First-principles data

Formula  System  Theory  Remark  Result
bare monoclinic ZrO2(-111)  ordered monolayer of the amine C6H7N (R-NH2 → RNH2*, R = phenyl), 2.25 molecules per nm², 1 per cell  optB88-vdW on rev-vdW-DF2 geometries  not checked against measurements  ΔE_rxn per molecule (vs uncoated surface + gas, negative if favourable) -1.74 eV
clean Ni(111) single-crystal surface  ordered monolayer of the thiol C18H38S (R-SH → RS* + ½ H2, R = octadecyl), 5.5 molecules/nm², 2 per cell  BEEF-vdW on rev-vdW-DF2 geometries  not checked against measurements  ΔE_rxn per molecule (vs uncoated surface + gas, negative if favourable) -2.27 eV; WF of the uncoated surface 5.27 eV
clean Al(111) single-crystal surface  ordered monolayer of the phosphonic acid C10H6F17O3P (R-PO(OH)2 → RPO3* + H2, R = 1H,1H,2H,2H-perfluorodecyl), 2.42 molecules/nm², 1 per cell  r2SCAN+rVV10 on rev-vdW-DF2 geometries  not checked against measurements; a thicker slab binds a little more weakly  ΔE_rxn per molecule (vs uncoated surface + gas, negative if favourable) -4.09 eV
bare rutile SnO2(110)  ordered monolayer of the amine C12H27N (R-NH2 → RNH2*, R = dodecyl), 4.66 molecules per nm², 2 per cell  optB88-vdW on rev-vdW-DF2 geometries  not checked against measurements; sensitive to the slab's thickness; not every molecule is bonded to the surface  ΔE_rxn per molecule (vs uncoated surface + gas, negative if favourable) -2.69 eV
clean Nb(110) single-crystal surface  ordered monolayer of the thiol C4H10S (R-SH → RS* + ½ H2, R = butyl), 5.21 molecules/nm², 2 per cell  optB88-vdW on rev-vdW-DF2 geometries  not checked against measurements  ΔE_rxn per molecule (vs uncoated surface + gas, negative if favourable) -2.89 eV
pristine (110) face of RuAl  ordered monolayer of the alcohol C8H18O (R-OH → RO* + ½ H2, R = octyl), 3.99 molecules/nm², 1 per cell  rev-vdW-DF2  not checked against measurements; r2SCAN+rVV10's magnetism here may be an artefact  ΔE_rxn per molecule (vs uncoated surface + gas, negative if favourable) -1.68 eV; areal reaction energy ΔE/A (uncoated surface and gas as reference, ΔE < 0 favorable) -6.7 eV/nm²; WF of the uncoated surface 4.95 eV
bare Rh(111)  ordered monolayer of the alkyne C8H6 (R-C≡CH → RCC* + ½ H2, R = phenyl), 4.02 molecules per nm², 2 per cell  optB88-vdW on rev-vdW-DF2 geometries  not checked against measurements  ΔE_rxn per molecule (vs uncoated surface + gas, negative if favourable) -2.38 eV
pristine (1-102) face of the α polymorph of Al2O3  ordered monolayer of the alcohol C18H38O (R-OH → RO* + H*, R = octadecyl, H* on a surface anion), 2.74 molecules/nm², 2 per cell  BEEF-vdW on rev-vdW-DF2 geometries  not checked against measurements  ΔE_rxn per molecule (vs uncoated surface + gas, negative if favourable) -2.60 eV
pristine (10-10) face of AlN  ordered monolayer of the sulfonic acid C12H26O3S (R-SO3H → RSO3* + H*, R = dodecyl, H* on a surface anion), 3.24 molecules/nm², 1 per cell  r2SCAN+rVV10 on rev-vdW-DF2 geometries  not checked against measurements  ΔE_rxn per molecule (vs uncoated surface + gas, negative if favourable) -6.16 eV
clean Cu(100) single-crystal surface  ordered monolayer of the carboxylic acid C8H8O2 (R-COOH → RCOO* + ½ H2, R = benzyl), 5.26 molecules/nm², 2 per cell  BEEF-vdW on rev-vdW-DF2 geometries  not checked against measurements  ΔE_rxn per molecule (vs uncoated surface + gas, negative if favourable) -0.55 eV; WF of the uncoated surface 4.74 eV
clean Ta(110) single-crystal surface  ordered monolayer of the alkyne C10H18 (R-C≡CH → RCC* + ½ H2, R = octyl), 5.21 molecules/nm², 2 per cell  r2SCAN+rVV10 on rev-vdW-DF2 geometries  not checked against measurements  ΔE_rxn per molecule (vs uncoated surface + gas, negative if favourable) -4.72 eV; WF of the uncoated surface 5.00 eV
clean Pt(111) single-crystal surface  ordered monolayer of the phosphonic acid C11H23O3P (R-PO(OH)2 → RPO3H* + ½ H2, R = undec-10-enyl), 4.28 molecules/nm², 2 per cell  r2SCAN+rVV10 on rev-vdW-DF2 geometries  not checked against measurements  ΔE_rxn per molecule (vs uncoated surface + gas, negative if favourable) -1.83 eV; WF of the uncoated surface 5.84 eV
4H-SiC(0001) slab whose top Si atoms each carry one OH  ordered monolayer of the aminosilane C6H17NSi (O-H* + R-SiMe2(NMe2) → O-SiMe2R* + HNMe2, R = ethyl), 2.04 molecules/nm², 1 per cell  rev-vdW-DF2  not checked against measurements; on the hexagonally stacked one of this polytype's two terraces  ΔE_rxn per molecule (vs uncoated surface + gas, negative if favourable) -0.50 eV; areal reaction energy ΔE/A (uncoated surface and gas as reference, ΔE < 0 favorable) -1.0 eV/nm²
clean Ag(111) single-crystal surface  ordered monolayer of the phosphonic acid C18H39O3P (R-PO(OH)2 → RPO3* + H2, R = octadecyl), 3.47 molecules/nm², 1 per cell  BEEF-vdW on rev-vdW-DF2 geometries  not checked against measurements  ΔE_rxn per molecule (vs uncoated surface + gas, negative if favourable) -1.02 eV; WF of the uncoated surface 4.63 eV
uncovered (110) surface of GeO2 with the rutile structure  ordered monolayer of the amine C4H11N (R-NH2 → RNH2*, R = butyl), 4.2 molecules/nm², 3 per cell  rev-vdW-DF2  not checked against measurements; sensitive to the slab's thickness; not every molecule is bonded to the surface  ΔE_rxn per molecule (vs uncoated surface + gas, negative if favourable) -1.67 eV; areal reaction energy ΔE/A (uncoated surface and gas as reference, ΔE < 0 favorable) -7.0 eV/nm²
bare β-Ga2O3(010)  ordered monolayer of the carboxylic acid C7H6O2 (R-COOH → RCOO* + H*, R = phenyl, H* on a surface anion), 2.91 molecules per nm², 2 per cell  rev-vdW-DF2  not checked against measurements; the uncoated surface has a lower, rebuilt form  ΔE_rxn per molecule (vs uncoated surface + gas, negative if favourable) -2.83 eV; areal reaction energy ΔE/A (uncoated surface and gas as reference, ΔE < 0 favorable) -8.2 eV/nm²